Computed values

1. RbFe2Te3 [Cmcm], neutral Rb vacancy, 24-atom cell: r2SCAN DOS within ~0.4 eV of E_F 0.428 states/eV per atom, total magnetization of the cell 0.001 μB, largest atomic spin magnetic moment 2.873 μB
2. Pd2YSi2 (100) [I4/mmm, tetragonal], 6.1 Å thick film: PBEsol surface energy 1.77 J/m^2